Computed values

When MoO2Cl2 adsorbed on a full inhibitor layer of pivalic acid (bound by tBuCOOH + OH* → C5H9O2* + H2O; 2.8 per nm²), less one molecule per cell, on a-SiO$_2$ with a surface OH coverage of 4.1 per nm² (1.45 nm² of surface per supercell) is calculated with ωB97M-V//r2SCAN+rVV10 (remark: not checked against measurements; one patch of a glass that a learned potential made; the slab has a lower form), the energy change on adsorption of the intact molecule (negative if bound) is -0.71 eV.
When 1-hexyne adsorbed on clean tungsten (110) surface (1.13 nm² of surface per supercell) is calculated with r2SCAN+rVV10, the energy change on adsorption of the intact molecule (negative if bound) is -5.16 eV.
We ran optB88-vdW//r2SCAN+rVV10 on tetraisopropoxohafnium adsorbed on β-Si3N4(0001) with 6.0 OH and 6.0 NH per nm² (1.50 nm² cell) (remark: not checked against measurements; the slab has a lower form) and found that its energy change on adsorption of the intact molecule (negative if bound) is -1.86 eV.